{"formula": "fourfold vacancy beside Ti in HfO2 at Δμ(O) = −3 eV", "xc": "VASP (PBEsol, Makov-Payne)", "thermal trap depth (1st electron) [eV]": 1.70, "first-electron relaxation energy [eV]": 1.00, "optical trap depth of the first electron [eV]": 2.70}